DFT results

At the RPBE//rev-vdW-DF2 level, the reaction IrCp(CO)2* → IrCp(CO)* + CO* on Ir(111) precovered with 1.2 (Cp) per nm² (cell cross-section 1.61 nm^2) (remark: it binds differently on the clean surface) shows a ΔE_a,app (covered − clean), with gas-phase reference states of 0.79 eV.

According to optB88-vdW//rev-vdW-DF2, CH3CH2I* → CH3CHI* + H* on Rh(111) at a MeCp precoverage of 1.9 nm⁻² (cell cross-section 1.57 nm^2) (remark: the same calculation in rev-vdW-DF2 missed its lab check on clean surfaces' barriers; only an estimate, as no saddle converged; the clean surface's cell may differ in width; the clean surface's value is doubtful; further bonds break past the saddle; the top lies below the separated reactants or products) has a ΔE_a,app (covered − clean), with gas-phase reference states of 0.15 eV.